Computed values

formula	space group	case	theory	remark	result	lab value
Cs2CaSnBr6	Fm-3m	-	G₀W₀@r2SCAN (with r2SCAN's spin-orbit coupling added)	-	theoretical minimum direct band gap (G0W0+SOC) 5.05 eV; theoretical energy of the minimum direct gap above Eg in G₀W₀ with SO coupling 0.00 eV	-
orthorhombic zinc beryllium selenide ZnBe₃Se₄	Pmn2₁	-	DFT-HSE06	-	theoretical band-gap energy 3.9 eV	-
orthorhombic thorium manganese silicide ThMnSi	Pnma	-	DFT-r2SCAN	-	r2SCAN saturation magnetization μ_0M_s 0.00 T	-
trigonal lithium iron sulfide Li₂FeS₂	P3m1	-	DFT-r2SCAN	-	volume 16 A^3/atom	-
tetragonal rubidium palladium fluoride RbPdF₄	P4/mmm	-	DFT-r2SCAN	-	D_calc 4.27 g/cm³; energy above the convex hull of competing phases 62 meV atom⁻¹; E_coh per atom 3.44 eV atom⁻¹; DOS at the Fermi level 0.10 per eV per atom	-
AcIr2Be2	Fddd	-	DFT-PBE	-	net spin moment 0.0 μB per atom	-
monoclinic Ag₂In₂GeSe₆	Cc	-	a fit to the RPA's screening (on r2SCAN's bands)	-	range-separation parameter 1.20 Å⁻¹	-
rhombohedral bismuth magnesium iron oxide Bi₂MgFeO₆	R3	-	r2SCAN+U	-	theoretical Eg^dir 0.59 eV	-
orthorhombic CeBC₃	Amm2	-	DFT-PBE	-	volume 11 A^3/atom	-
MnCr2TeS3	Cm	-	DFT-r2SCAN	-	volume 20 A^3/atom	-
CsSrBrCl2	P42/mcm	-	r2SCAN+rVV10	-	formation energy per atom -2.5 eV atom⁻¹	-
monoclinic Al₂VO₄(PO₄)	C2	-	r2SCAN+U	-	D_calc 2.19 g/cm³; energy above the convex hull of competing phases 24 meV atom⁻¹	-
orthorhombic rhodium vanadium oxide RhVO₄	P2₁2₁2	-	DFT-r2SCAN	-	volume 10 A^3/atom	-
orthorhombic potassium mercury cadmium phosphide K₂HgCdP₂	Ibam	-	DFT-HSE06	-	theoretical band-gap energy 0.8 eV	-
CaCr2O4	P21/m	double counting: following, kelvin: 600	PBEsol+DMFT at 600 K, paramagnetic	-	theoretical energy gap of the paramagnetic state from dynamical mean-field theory 2.6 eV; maximum persistent local magnetic moment along one axis in the paramagnetic state (DMFT) 2.9 μB; largest equal-time local moment ⟨m_z²⟩^(1/2) from dynamical mean-field theory (DMFT) 3.05 μB	-
monoclinic sodium molybdenum fluoride NaMoF₄	C2/c	-	DFT-HSE06	-	theoretical Eg^dir 4.44 eV; D_calc 3.76 g/cm³	-
LiTe	P42/mnm	no spin	r2SCAN+rVV10	-	formation energy per atom -0.8 eV atom⁻¹	-
monoclinic PtBrCl	Cm	-	r2SCAN+rVV10	-	volume 25 A^3/atom	-
orthorhombic ordered K₀.₅Na₀.₅C	Pnma	-	DFT-r2SCAN	-	D_calc 1.87 g/cm³; energy above the convex hull of competing phases 133 meV atom⁻¹; E_coh per atom 4.19 eV atom⁻¹	-
hexagonal beryllium rhenium nitride BeReN₂	P6₃mc	-	DFT-r2SCAN	-	formation energy per atom -0.4 eV atom⁻¹	-
BeSbF5	P1	-	r2SCAN+rVV10	-	D_calc 3.92 g/cm³; energy above the convex hull of competing phases 22 meV atom⁻¹; E_coh per atom 4.51 eV atom⁻¹	-
tetragonal Cr₃GeN	P-42₁m	double counting: fixed, kelvin: 600	PBEsol+DMFT at 600 K with a fixed double counting	-	magnetic-ion character at the poorer band edge in DMFT, set to 0 if gapless or if a wide band determines the gap 0.0 %	-
rhombohedral SbBO₃	R3	-	DFT-PBE	-	D_calc 1.75 g/cm³; energy above the convex hull of competing phases 23 meV atom⁻¹; E_coh per atom 5.49 eV atom⁻¹	-
cubic actinium gallium oxide AcGaO₃	Pm-3m	-	r2SCANh	-	volume 12 A^3/atom	-
orthorhombic potassium oxide K₂O	Pnma	-	DFT-r2SCAN	-	net spin moment 0.0 μB per atom	-
rock salt LaS	-	-	DFT-r2SCAN	-	D_calc 5.56 g/cm³; E_coh per atom 5.88 eV atom⁻¹; DOS at the Fermi level 0.59 per eV per atom	density 5.61 g/cm³ (cubic, 298 K), cohesive energy 281.16 kcal/mol
tetragonal gadolinium bismuth oxide GdBiO₄	I4₁/a	-	r2SCAN+rVV10	-	D_calc 8.86 g/cm³; energy above the convex hull of competing phases 8 meV atom⁻¹; E_coh per atom 5.26 eV atom⁻¹	-
monoclinic PtSiS	Pc	-	DFT-r2SCAN	-	theoretical Eg^dir 1.54 eV	-
orthorhombic terbium osmium boride TbOsB₂	Pnma	-	DFT-PBE	-	G 126.4 GPa; E 315 GPa	-
cubic ordered Ge₀.₅Si₀.₅H	P2₁3	-	DFT-r2SCAN	-	formation energy per atom 0.1 eV atom⁻¹	-
rhombohedral rubidium thulium oxide RbTmO₂	R-3m	-	DFT-PBE	4f moments left out	net spin moment 0.0 μB per atom	-
BaCu2O2	I41/amd	-	DFT-PBEsol	-	D_calc 6.14 g/cm³	-